Calculated properties

(0001) face of 4H-SiC with one H on each top Si atom, after adsorbing 3.1 HCl units per nm², in-plane supercell area: 0.98 nm2
functional: r2SCAN+rVV10
remark: a rebuilt layer, which a real surface needn't reach; on the hexagonally stacked one of this polytype's two terraces
number of broken back bonds in the cell: 5